Computed values

[HISS] interstitial O near the interface of amorphous SiO2 on amorphous InGaZnO4 (model 2), 4.0 Å into the amorphous InGaZnO4 from interface 2, bonded to 2 In + 1 Zn at charge +2, bonded to 2 In + 1 Zn at charge -2 (remark: one site in one model; the defect moves or rebonds away from this site; not converged with the cell's size; the same calculation in HSE06 missed its lab check): ε(0/-2) − E_VBM, a-InGaZnO4 = 2.38 eV
[TASK] interstitial F near the interface of amorphous Al2O3 on amorphous InGaZnO4, 0.2 Å into the amorphous Al2O3 from interface 1, bonded to 2 Al at charge +1, bonded to 3 Al at charge -1 (remark: one site in one model; one charge is only metastable; the glass itself may hold the carrier; includes a wider rearrangement of the stack; involves a charge at which the stack's own anions bond to each other; the defect moves or rebonds away from this site; the same calculation in HSE06 missed its lab check): ε(+1/0) − E_VBM, a-InGaZnO4 = -0.20 eV, ε(+1/-1) − E_VBM, a-InGaZnO4 = -0.17 eV